DFT results

hydroxylated wurtzite ZnO(0001) with a bridging OH density of 5.6 × 10¹⁴ cm⁻², surface Zn atom (bonded to 3 O, and to C of the adsorbate; 1.0 Å below the adsorbate-free surface's top heavy atom) beside reacted AlMe3 (split into C2H6Al (on O) and CH3 (on Zn)), at a coverage of 0.92/nm² by HSE06 ΔSCF on r²SCAN+rVV10 geometries (remark: its lab check passed, but had no case like this; the slab has an unscreened polarization field; the slab's own field lowers the top's lines by roughly 0.2 eV against the substrate's; its calibration, in a metal, may not carry over; other products may be lower) → core-level Zn 2p3/2 binding energy (from the vacuum level of the adsorbate-free surface, calibrated to one measured line) 1023.72 eV